First-principles data

Q: What does r2SCAN meta-GGA give for Nb<sub>2</sub>Co<sub>3</sub>Ni<sub>3</sub> (C222)?
A: The energy of formation is -0.1 eV per atom.

Q: What does MS-B86bl give for Cu<sub>2</sub>Ga<sub>2</sub>SeS<sub>3</sub> (C2)?
A: The energy of formation is -0.5 eV per atom.

Q: What does DFT-LDA give for Pb<sub>2</sub>SeS<sub>3</sub> (Fmm2)?
A: The energy of formation is -0.5 eV per atom.

Task: estimate the r2SCAN meta-GGA result for InSb2Se (P-1).
Answer: energy of formation -0.3 eV per atom

Task: estimate the HSE06 hybrid DFT result for Ba<sub>2</sub>Zn<sub>2</sub>SiPb (P-6m2).
Answer: energy of formation -0.4 eV per atom

Task: estimate the MS-PBEl result for Ca<sub>4</sub>Zn (I4/mmm) (remark: doubtful: it includes the strain energy of another functional's geometry).
Answer: energy of formation 0.0 eV per atom

Task: estimate the OFR2 result for Zr2InN (R-3m).
Answer: energy of formation -1.2 eV per atom

Task: estimate the HSE06 hybrid DFT result for K<sub>2</sub>AcLaO<sub>4</sub> (P2/m) (remark: doubtful: it includes the strain energy of another functional's geometry).
Answer: energy of formation -2.7 eV per atom